Calculated properties

[PET-MAD (a learned potential, unrelaxed)] In_Si at the a-Ti0.50Si0.50/Si contact (plane 3, site 4, 4 Si neighbours, sample 19): E_seg relative to the bulk = -0.464 eV
[a tunnelling model on r2SCAN (VASP, relaxed)] S for Si in the film (site 3, with 6 Ti and 1 Si as neighbours) at a contact of amorphous Ti0.50Si0.50 on Si, wide sample 8: common logarithm of the specific contact resistance ρ_c in Ω·cm² = -9.13
[PET-MAD (a learned potential)] Σ11(113) grain boundary in Cu with C in hole 1 and C in hole 3 and its roomy atom taken out, in a 2-fold cell: segregation energy per point defect = -0.876 eV, grain boundary excess energy = -0.745 J m-2, excess volume per unit area = 0.737 angstrom
[HSE06 (our DFT code)] atomic oxygen on the Au(111) surface: adsorption energy of oxygen at a coverage of 1/4 ML = 0.421 eV, Δφ(θ = 1/4 ML) = 0.61 eV